tetragonal (P42/nmc) HfO2 with La on 12.5% of the cation sites and compensating vacancies on 3.12% of the O sites, with the dopants filling adjacent cation planes in turn, normal to the polar phase's c axis, stress-free, Hf28La4O62 cell by DFT (PBEsol) (remark: the same calculation in r2SCAN+rVV10 missed its lab check; the polar phase is strongly distorted; the tetragonal cell is distorted, and is tetragonal only on average) → relative energy (polar Pca2_1 phase = 0) -22.5 meV per formula unit
tetragonal (P42/nmc) HfO2 with Sc on 6.25% of the cation sites and V on 6.25% of the cation sites, stress-free, one quasi-random Hf28Sc2V2O64 cell by DFT (r2SCAN) (remark: the same calculation in r2SCAN+rVV10 missed its lab check; the tetragonal cell is distorted, and is tetragonal only on average) → relative energy (polar Pca2_1 phase = 0) 7.2 meV per formula unit
non-polar orthorhombic (Pbcn) ZrO2 with Sc on 12.5% of the cation sites and W on 6.25% of the cation sites, stress-free, one quasi-random Zr26Sc4W2O64 cell by DFT (r2SCAN) (remark: not checked against measurements) → relative energy (polar Pca2_1 phase = 0) 27.7 meV per formula unit
Sc-doped antipolar orthorhombic Pbca Hf0.75Zr0.25O2 with 12.5% Sc on the cation sites and 3.12% charge-compensating O vacancies on the O sites, stress-free, one quasi-random Hf21Zr7Sc4O62 cell by HSE06 on r2SCAN+rVV10 geometries (remark: not checked against measurements) → relative energy (polar Pca2_1 phase = 0) -1.2 meV per formula unit
Si/Sn co-substituted HfO2 (monoclinic, P21/c) with cation fractions of 6.25% and 6.25%, respectively, stress-free, one quasi-random Hf28Si2Sn2O64 cell by r2SCAN+rVV10 (remark: not checked against measurements; the polar phase is strongly distorted) → relative energy (polar Pca2_1 phase = 0) -29.3 meV per formula unit
t-phase Hf0.5Zr0.5O2 (P42/nmc) with 6.25% Eu (cation-site basis) and 1.56% compensating O vacancies (O-site basis), stress-free, one quasi-random Hf15Zr15Eu2O63 cell by DFT (r2SCAN) (remark: the same calculation in r2SCAN+rVV10 missed its lab check; the tetragonal cell has distorted in this method) → relative energy (polar Pca2_1 phase = 0) 21.8 meV per formula unit
t-phase Hf0.5Zr0.5O2 (space group P42/nmc) with 3.12 cation% Ca and 6.25 cation% Ta, stress-free, one quasi-random Zr15Hf14Ta2CaO64 cell by HSE06 on r2SCAN+rVV10 geometries (remark: the same calculation in r2SCAN+rVV10 missed its lab check; the tetragonal cell is distorted, and is tetragonal only on average) → relative energy (polar Pca2_1 phase = 0) 39.7 meV per formula unit
monoclinic Hf0.75Zr0.25O2, space group P21/c, doped with gallium (6.25% of cation sites) and containing 1.56% compensating oxygen vacancies, stress-free, one quasi-random Hf23Zr7Ga2O63 cell by HSE06 on r2SCAN+rVV10 geometries (remark: not checked against measurements) → relative energy (polar Pca2_1 phase = 0) -65.7 meV per formula unit
Pr-doped orthorhombic Pbcn HfO2 with 6.25% of cation sites doped and charge-compensating O vacancies on 1.56% of O sites, stress-free, one quasi-random Hf30Pr2O63 cell by r2SCAN+rVV10 (remark: not checked against measurements) → relative energy (polar Pca2_1 phase = 0) 80.3 meV per formula unit
monoclinic (P21/c) Hf0.5Zr0.5O2 where Al occupies 3.12% of the cation sites and H occupies 1.56% of the anion sites, stress-free, one quasi-random Zr16Hf15AlO63H cell by DFT (PBEsol) (remark: not checked against measurements) → relative energy (polar Pca2_1 phase = 0) -51.0 meV per formula unit
antipolar Pbca phase of Hf0.5Zr0.5O2 with Al and V substituted on 9.38% and 9.38% of the cation sites, respectively, stress-free, one quasi-random Hf13Zr13Al3V3O64 cell by DFT (LDA) (remark: not checked against measurements) → relative energy (polar Pca2_1 phase = 0) 26.6 meV per formula unit
Mg/Mo co-substituted ZrO2 (monoclinic, P21/c) with cation fractions of 6.25% and 6.25%, respectively, stress-free, one quasi-random Zr28Mg2Mo2O64 cell by DFT (LDA) (remark: not checked against measurements) → relative energy (polar Pca2_1 phase = 0) -32.2 meV per formula unit
(Y,W)-codoped HfO2 in the non-polar Pbcn phase, with Y on 12.5% and W on 6.25% of cation sites, stress-free, one quasi-random Hf26Y4W2O64 cell by DFT (PBEsol) (remark: not checked against measurements) → relative energy (polar Pca2_1 phase = 0) 51.5 meV per formula unit
(Al,V)-codoped HfO2 in the non-polar Pbcn phase, with Al on 9.38% and V on 9.38% of cation sites, stress-free, one quasi-random Hf26Al3V3O64 cell by HSE06 on r2SCAN+rVV10 geometries (remark: not checked against measurements) → relative energy (polar Pca2_1 phase = 0) -55.8 meV per formula unit
Sr/Ta co-substituted ZrO2 (monoclinic, P21/c) with cation fractions of 6.25% and 12.5%, respectively, stress-free, one quasi-random Zr26Ta4Sr2O64 cell by DFT (PBEsol) (remark: not checked against measurements) → relative energy (polar Pca2_1 phase = 0) -58.8 meV per formula unit
tetragonal (P42/nmc) Hf0.5Zr0.5O2 with La on 12.5% of the cation sites and W on 6.25% of the cation sites, stress-free, one quasi-random Hf13Zr13La4W2O64 cell by DFT (r2SCAN) (remark: the same calculation in r2SCAN+rVV10 missed its lab check; the tetragonal cell is distorted, and is tetragonal only on average) → relative energy (polar Pca2_1 phase = 0) -41.1 meV per formula unit
antipolar Pbca Hf0.5Zr0.5O2 co-doped with 3.12% Al and 3.12% Gd on the cation sublattice and charge-compensated by 1.56% vacancies on the O sublattice, stress-free, one quasi-random Hf15Zr15AlGdO63 cell by DFT (LDA) (remark: not checked against measurements) → relative energy (polar Pca2_1 phase = 0) -18.3 meV per formula unit
Y-doped antipolar orthorhombic Pbca Hf0.25Zr0.75O2 with 12.5% Y on the cation sites and 3.12% charge-compensating O vacancies on the O sites, stress-free, one quasi-random Zr21Hf7Y4O62 cell by HSE06 on r2SCAN+rVV10 geometries (remark: not checked against measurements; a more distorted form of the stress-free polar phase is lower) → relative energy (polar Pca2_1 phase = 0) -17.9 meV per formula unit
antipolar Pbca phase of ZrO2 with Ge and Ce substituted on 3.12% and 3.12% of the cation sites, respectively, stress-free, one quasi-random Zr30GeCeO64 cell by DFT (r2SCAN) (remark: not checked against measurements) → relative energy (polar Pca2_1 phase = 0) 10.3 meV per formula unit
non-polar orthorhombic (Pbcn) Hf0.75Zr0.25O2 with Si on 3.12% of the cation sites, stress-free, one quasi-random Hf23Zr8SiO64 cell by r2SCAN+rVV10 (remark: not checked against measurements) → relative energy (polar Pca2_1 phase = 0) 54.4 meV per formula unit
t-phase HfO2 (space group P42/nmc) with 6.25 cation% Al and 3.12 cation% W, stress-free, one quasi-random Hf29Al2WO64 cell by HSE06 on r2SCAN+rVV10 geometries (remark: the same calculation in r2SCAN+rVV10 missed its lab check; the tetragonal cell is distorted, and is tetragonal only on average) → relative energy (polar Pca2_1 phase = 0) 9.9 meV per formula unit
antipolar Pbca phase of Hf0.5Zr0.5O2 with Al and W substituted on 12.5% and 6.25% of the cation sites, respectively, stress-free, one quasi-random Hf13Zr13Al4W2O64 cell by r2SCAN+rVV10 (remark: not checked against measurements) → relative energy (polar Pca2_1 phase = 0) 27.3 meV per formula unit
non-polar orthorhombic (Pbcn) ZrO2 with Sc on 6.25% of the cation sites and Cl on 3.12% of the anion sites, stress-free, one quasi-random Zr30Sc2O62Cl2 cell by DFT (PBEsol) (remark: not checked against measurements) → relative energy (polar Pca2_1 phase = 0) 71.8 meV per formula unit
t-phase HfO2 (P42/nmc) with 6.25% Eu (cation-site basis) and 1.56% compensating O vacancies (O-site basis), stress-free, one quasi-random Hf30Eu2O63 cell by DFT (PBEsol) (remark: the same calculation in r2SCAN+rVV10 missed its lab check; the tetragonal cell is distorted, and is tetragonal only on average) → relative energy (polar Pca2_1 phase = 0) 27.5 meV per formula unit